Compound  Symmetry  Method  Theoretical band gap [eV]
ZrTiPd  I4mm, tetragonal  optPBE-vdW  0.00